Task: estimate the HSE06 (relaxed in HSE06) result for N_O in a-InGaZnO4 (O site with d(O–Ga) = 1.81 Å, d(O–Zn) = 2.00 Å, d(O–In) = 2.10 Å in the defect-free cell) (remark: a learned potential made the glass; not checked against measurements, and a related check on crystals missed; the RPA puts such levels lower in energy; one site in one model).
Answer: transition level (+/−) below Ec 0.76 eV